## hcp Co [P63/mmc], complex of a substitutional Pd impurity and a lattice vacancy, in the lowest form on its migration path
RPBE results
local moment of the impurity atom: 0.3 Bohr magnetons
ΔM_tot (defective minus pristine cell): -2.1 Bohr magnetons

## gaseous SiMeCl, name: chloro(methyl)silicon
binary-encounter-Bethe (BEB) theory on Hartree-Fock orbitals with an ωB97M-V threshold results
remark: this method missed its lab check
total electron-impact ionization cross section at the peak: 9.62 Å²

## amorphous In-Zn-O with In:Zn = 1:2, O atom (neighbours Zn at 1.92 Å (which has 4 O), Zn at 1.92 Å (4 O), Zn at 2.01 Å (4 O), Zn at 2.20 Å (4 O)), defect-free, quenched sample 3, 1 eV broadening, energy scale calibrated to ZnO's measured peak
r2SCAN with a full core hole results
remark: such values missed their lab check; a learned potential made the glass
onset energy of the oxygen K-edge NEXAFS spectrum at the 0.25 Mb level: 531.84 eV
centroid energy of the O K-edge absorption spectrum between 528 and 548 eV: 538.70 eV
O K-edge absorption peak energy (single peak): 534.4 eV

## GaSb [F-43m], O_i at the 90° Sb-core Shockley partial, Burgers vector 1/6⟨112⟩, line along ⟨110⟩, glide plane (111), core structure: glide set, with the double-period reconstruction, one defect per 17.3 Å of line
HSE06 on r2SCAN geometries results
remark: the same calculation in r2SCAN missed its lab check in Si; an electronic state is unsure
segregation energy to the dislocation with EF at VBM + 0.1 eV, sign chosen so that positive means attraction: 0.72 eV
segregation energy to the dislocation with EF at VBM + 0.58 eV, sign chosen so that positive means attraction: 0.92 eV

## short-circuited Mo(110)/HfO2(001)/Mo(110) capacitor with a polar Pca2_1 film, 8 cation planes thick, bcc Mo strained to fit the film, abrupt single-domain model, polarization counted from cubic fluorite, with 1/2 O added for each outermost cation at its top interface
PBEsol on r2SCAN+rVV10 geometries results
remark: not checked against measurements; such voltages were far off in lab checks, mostly with the wrong sign
built-in voltage Vbi (top minus bottom electron barrier, D = 0): -0.35 V

## (100)-oriented Si0.5Ge0.5 with a 2×1 surface whose dimer atoms each carry one H, etch step (*Ge)(*Si)(*SiH)GeF + HF(g) → (*Ge)(*SiH)GeF2 + *SiH (HF breaking the Ge-Si back bond), at the Ge that starts bonded to F at 1.77, Si at 2.40, Si at 2.46 and Ge at 2.44 Å, whose 2.40 Å bond breaks, 1.22 nm² cell
transition-state theory on rev-vdW-DF2//r2SCAN+rVV10 results
remark: r2SCAN+rVV10 missed its lab check on barriers; one random arrangement of the alloy
base-10 logarithm of the reaction rate in s⁻¹ per unoccupied site, starting from the gaseous reactant at 1 Torr and 25 °C: -16.6
base-10 logarithm of the reaction rate in s⁻¹ per unoccupied site, starting from the gaseous reactant at 1 Torr and 250 °C: -8.3
base-10 logarithm of the reaction rate in s⁻¹ per unoccupied site, starting from the gaseous reactant at 1 Torr and 600 °C: -3.7
log10 of the forward rate constant (s⁻¹) at 25 °C, starting from the adsorbed reactant: -15.1
log10 of the forward rate constant (s⁻¹) at 250 °C, starting from the adsorbed reactant: -3.3
log10 of the forward rate constant (s⁻¹) at 600 °C, starting from the adsorbed reactant: 3.0

## gas-phase reaction SiI(CH3)3 + HI → SiI2(CH3)2 + CH4
transition-state theory with Eckart tunneling on r2SCAN-D4//ωB97X-D3(BJ) results
remark: the same calculation in ωB97M-V missed its lab check on rates
log10 k_HPL at 100 °C (k in cm³/molecule/s): -33.2
log10 k_HPL at 200 °C (k in cm³/molecule/s): -29.0
log10 k_HPL at 300 °C (k in cm³/molecule/s): -26.3
log10 k_HPL at 400 °C (k in cm³/molecule/s): -24.4

## a regular Al-O bond near the interface of amorphous Al2O3 on monolayer WSe2, 1.8 Å into the amorphous Al2O3 from interface 1, total charge 0, reaction: among the atoms of Al-O + HF, a step that breaks Al-O and O-H and forms Al-F and O-H
r2SCAN+rVV10 results
remark: one path at one site in one model; may include a change elsewhere in the stack; not checked against measurements
ΔEIS vs. neutral site + HF(g): -1.49 eV
relative energy of the final state (zero: separated neutral site and HF gas molecule): -0.92 eV